At the PBE+D3 level, a neutral Bi vacancy defect (site 2 of 2) in a sheet of InBi2SbTe6 (20-atom host supercell) (remark: doubtful) shows a vacuum work function of 5.27 eV. According to DFT-r2SCAN, a (11-20)-oriented ordered Hg0.5Zn0.5Se surface (P3m1) (film thickness 4.1 Å) has an ionization potential of 6.06 eV.